Simulation summary

optB88-vdW on rev-vdW-DF2 geometries predicts that an ordered monolayer of the thiol C11H24S (R-SH → RS* + H*, R = undecyl, H* on a surface anion) on bare wurtzite ZnO(10-10) (3.98 molecules per nm², 2 per cell) (remark: not checked against measurements) has a ΔE_rxn per molecule (vs uncoated surface + gas, negative if favourable) of -3.11 eV.
r2SCAN+rVV10 on rev-vdW-DF2 geometries predicts that an ordered monolayer of the thiol C7H8S (R-SH → RS* + ½ H2, R = benzyl) on bare Cu(100) (3.94 molecules per nm², 2 per cell) (remark: not checked against measurements; without the metal adatoms that real thiolates bind) has a ΔE_rxn per molecule (vs uncoated surface + gas, negative if favourable) of -2.19 eV.
BEEF-vdW on rev-vdW-DF2 geometries gives an ordered monolayer of the sulfonic acid C8H18O3S (R-SO3H → RSO3* + ½ H2, R = octyl) on pristine (111) facet of Ni (4.81 molecules per nm², 1 per cell) (remark: not checked against measurements) a ΔE_rxn per molecule (vs uncoated surface + gas, negative if favourable) of -1.07 eV and a work function Φ of the uncoated substrate of 5.27 eV.
r2SCAN+rVV10 on rev-vdW-DF2 geometries predicts that an ordered monolayer of the phosphonic acid C6H2F5O3P (R-PO(OH)2 → RPO3H* + H*, R = pentafluorophenyl, H* on a surface anion) on bare (10-10) surface of GaN (3.04 molecules per nm², 1 per cell) (remark: not checked against measurements; protons moved, so the layer isn't quite the equation's product) has a ΔE_rxn per molecule (vs uncoated surface + gas, negative if favourable) of -6.03 eV.
r2SCAN+rVV10 on rev-vdW-DF2 geometries gives an ordered monolayer of the alcohol C10H5F17O (R-OH → RO* + H*, R = 1H,1H,2H,2H-perfluorodecyl, H* on a surface anion) on bare rutile TiO2(110) (3.49 molecules per nm², 2 per cell) (remark: not checked against measurements; sensitive to the slab's thickness; protons moved, so the layer isn't quite the equation's product) a ΔE_rxn per molecule (vs uncoated surface + gas, negative if favourable) of -2.12 eV.
BEEF-vdW on rev-vdW-DF2 geometries predicts that an ordered monolayer of the thiol C11H22S (R-SH → RS* + ½ H2, R = undec-10-enyl) on bare Ag(111) (3.97 molecules per nm², 2 per cell) (remark: not checked against measurements; without the metal adatoms that real thiolates bind) has a ΔE_rxn per molecule (vs uncoated surface + gas, negative if favourable) of -0.96 eV.
rev-vdW-DF2 predicts that an ordered monolayer of the phosphonic acid C11H25O3P (R-PO(OH)2 → RPO3H* + ½ H2, R = undecyl) on bare NiAl(110) (3.46 molecules per nm², 2 per cell) (remark: not checked against measurements) has a ΔE_rxn per molecule (vs uncoated surface + gas, negative if favourable) of -3.08 eV, a SAM formation energy per area vs the unfunctionalized surface and gas-phase precursor (favorable when negative) of -10.7 eV/nm² and a work function Φ of the uncoated substrate of 4.92 eV.
BEEF-vdW on rev-vdW-DF2 geometries predicts that an ordered monolayer of the phosphonic acid C8H19O3P (R-PO(OH)2 → RPO3H* + H*, R = octyl, H* on a surface anion) on bare rutile SnO2(110) (4.66 molecules per nm², 2 per cell) (remark: not checked against measurements; sensitive to the slab's thickness; not every molecule is bonded to the surface; a proton has passed between the heads, so the equation gives their average form) has a ΔE_rxn per molecule (vs uncoated surface + gas, negative if favourable) of -2.56 eV.
optB88-vdW on rev-vdW-DF2 geometries predicts that an ordered monolayer of the phosphonic acid C11H23O3P (R-PO(OH)2 → RPO3H* + H*, R = undec-10-enyl, H* on a surface anion) on bare (001) surface of the monoclinic polymorph of HfO2 (3.79 molecules per nm², 1 per cell) (remark: not checked against measurements; the surface may rebuild to a lower form; includes a rearrangement of the surface) has a ΔE_rxn per molecule (vs uncoated surface + gas, negative if favourable) of -4.71 eV.
rev-vdW-DF2 predicts that an ordered monolayer of the alkyne C12H5F17 (R-C≡CH → RCC* + ½ H2, R = 1H,1H,2H,2H-perfluorodecyl) on pristine (111) facet of Ir (2.62 molecules per nm², 1 per cell) (remark: not checked against measurements; a thicker slab probably binds a little more strongly) has a ΔE_rxn per molecule (vs uncoated surface + gas, negative if favourable) of -2.47 eV and a SAM formation energy per area vs the unfunctionalized surface and gas-phase precursor (favorable when negative) of -6.5 eV/nm².
BEEF-vdW on rev-vdW-DF2 geometries gives an ordered monolayer of the amine C4H11N (R-NH2 → RNH2*, R = butyl) on bare (100) surface of MgO (4.55 molecules per nm², 2 per cell) (remark: not checked against measurements) a ΔE_rxn per molecule (vs uncoated surface + gas, negative if favourable) of -0.65 eV.
r2SCAN+rVV10 on rev-vdW-DF2 geometries predicts that an ordered monolayer of the phosphonic acid C11H23O3P (R-PO(OH)2 → RPO3H* + ½ H2, R = undec-10-enyl) on pristine (111) facet of Rh (4.6 molecules per nm², 2 per cell) (remark: not checked against measurements) has a ΔE_rxn per molecule (vs uncoated surface + gas, negative if favourable) of -2.54 eV and a work function Φ of the uncoated substrate of 5.25 eV.
optB88-vdW on rev-vdW-DF2 geometries gives an ordered monolayer of the phosphonic acid C7H9O3P (R-PO(OH)2 → RPO3H* + H*, R = benzyl, H* on a surface anion) on bare (10-10) surface of AlN (2.59 molecules per nm², 2 per cell) (remark: not checked against measurements; protons moved, so the layer isn't quite the equation's product) a ΔE_rxn per molecule (vs uncoated surface + gas, negative if favourable) of -7.33 eV.
BEEF-vdW on rev-vdW-DF2 geometries gives an ordered monolayer of the carboxylic acid C7H5F9O2 (R-COOH → RCOO* + ½ H2, R = 1H,1H,2H,2H-perfluorohexyl) on bare (100) surface of TiN (3.2 molecules per nm², 2 per cell) (remark: not checked against measurements) a ΔE_rxn per molecule (vs uncoated surface + gas, negative if favourable) of -2.44 eV and a work function Φ of the uncoated substrate of 3.15 eV.
rev-vdW-DF2 predicts that an ordered monolayer of the amine C18H39N (R-NH2 → RNH2*, R = octadecyl) on bare tetragonal SrTiO3(001), TiO2-ended (4.95 molecules per nm², 3 per cell) (remark: not checked against measurements) has a ΔE_rxn per molecule (vs uncoated surface + gas, negative if favourable) of -2.48 eV and a SAM formation energy per area vs the unfunctionalized surface and gas-phase precursor (favorable when negative) of -12.3 eV/nm².
optB88-vdW on rev-vdW-DF2 geometries predicts that an ordered monolayer of the amine C4H11N (R-NH2 → RNH2*, R = butyl) on pristine (111) facet of Au (5.49 molecules per nm², 2 per cell) (remark: not checked against measurements; without the herringbone reconstruction; not every molecule is bonded to the surface) has a ΔE_rxn per molecule (vs uncoated surface + gas, negative if favourable) of -1.04 eV.
BEEF-vdW on rev-vdW-DF2 geometries gives an ordered monolayer of the sulfonic acid C12H26O3S (R-SO3H → RSO3* + H*, R = dodecyl, H* on a surface anion) on bare hexagonal La2O3(0001) (4.99 molecules per nm², 2 per cell) (remark: not checked against measurements; includes a rearrangement of the surface) a ΔE_rxn per molecule (vs uncoated surface + gas, negative if favourable) of -1.42 eV.
r2SCAN+rVV10 on rev-vdW-DF2 geometries gives an ordered monolayer of the silanetriol C6H3F5O3Si (O-H* + R-Si(OH)3 → O-Si(OH)2R* + H2O, R = pentafluorophenyl) on α-Al2O3(0001) hydroxylated to 15.3 bridge-bonded OH per nm² (3.41 molecules per nm², 2 per cell) (remark: not checked against measurements; the silanes aren't cross-linked) a ΔE_rxn per molecule (vs uncoated surface + gas, negative if favourable) of -0.44 eV.
r2SCAN+rVV10 on rev-vdW-DF2 geometries gives an ordered monolayer of the alcohol C10H5F17O (R-OH → RO* + ½ H2, R = 1H,1H,2H,2H-perfluorodecyl) on bare (110) surface of RuAl (2.66 molecules per nm², 1 per cell) (remark: not checked against measurements; r2SCAN+rVV10's magnetism here may be an artefact) a ΔE_rxn per molecule (vs uncoated surface + gas, negative if favourable) of -1.84 eV and a work function Φ of the uncoated substrate of 4.81 eV.
BEEF-vdW on rev-vdW-DF2 geometries predicts that an ordered monolayer of the alcohol C18H38O (R-OH → RO* + H*, R = octadecyl, H* on a surface anion) on bare rutile GeO2(110) (2.8 molecules per nm², 1 per cell) (remark: not checked against measurements; sensitive to the slab's thickness) has a ΔE_rxn per molecule (vs uncoated surface + gas, negative if favourable) of -2.32 eV.
r2SCAN+rVV10 on rev-vdW-DF2 geometries predicts that an ordered monolayer of the phosphonic acid C11H23O3P (R-PO(OH)2 → RPO3H* + ½ H2, R = undec-10-enyl) on bare Al(111) (4.84 molecules per nm², 1 per cell) (remark: not checked against measurements; a thicker slab binds a little more weakly) has a ΔE_rxn per molecule (vs uncoated surface + gas, negative if favourable) of -3.31 eV.
r2SCAN+rVV10 on rev-vdW-DF2 geometries predicts that an ordered monolayer of the phosphonic acid C8H19O3P (R-PO(OH)2 → RPO3H* + ½ H2, R = octyl) on pristine (111) facet of Pd (3.81 molecules per nm², 1 per cell) (remark: not checked against measurements; r2SCAN+rVV10's magnetism here may be an artefact; without spin, though the layer may be magnetic) has a ΔE_rxn per molecule (vs uncoated surface + gas, negative if favourable) of -1.88 eV.
r2SCAN+rVV10 on rev-vdW-DF2 geometries gives an ordered monolayer of the carboxylic acid C8H8O2 (R-COOH → RCOO* + ½ H2, R = benzyl) on pristine (110) facet of Mo (4.09 molecules per nm², 2 per cell) (remark: not checked against measurements; a carboxylate has bent over, and binds through its carbon too) a ΔE_rxn per molecule (vs uncoated surface + gas, negative if favourable) of -2.85 eV.
BEEF-vdW on rev-vdW-DF2 geometries predicts that an ordered monolayer of the thiol C11H25NS (R-SH → RS* + ½ H2, R = 11-aminoundecyl) on pristine (111) facet of Pt (4.28 molecules per nm², 2 per cell) (remark: not checked against measurements) has a ΔE_rxn per molecule (vs uncoated surface + gas, negative if favourable) of -1.80 eV and a work function Φ of the uncoated substrate of 5.92 eV.
r2SCAN+rVV10 on rev-vdW-DF2 geometries gives an ordered monolayer of the carboxylic acid C13H10O2 (R-COOH → RCOO* + ½ H2, R = biphenyl-4-yl) on pristine (110) facet of Ta (5.21 molecules per nm², 2 per cell) (remark: not checked against measurements; a carboxylate has bent over, and binds through its carbon too) a ΔE_rxn per molecule (vs uncoated surface + gas, negative if favourable) of -3.81 eV.